{"formula": "o-hafnium dioxide", "sg": "#29", "case": "Sr-Ta pair (Sr_Hf–Ta_Hf), charge -2, spin 1/2, about C1 symmetry, nucleus: Hf with 7 O at 2.03 to 2.25 Å, 3.37 Å from the atom with the most spin", "xc": "HSE06", "remark": "hardly checked against measurements for such a metal; the electron may be partly the host's own; the isotropic part lacks core polarization", "isotropic component of the ¹⁷⁷Hf hyperfine tensor [MHz]": 8.22, "¹⁷⁷Hf dipolar HFC A_dip (A∥ = A_iso + 2A_dip) [MHz]": -0.29}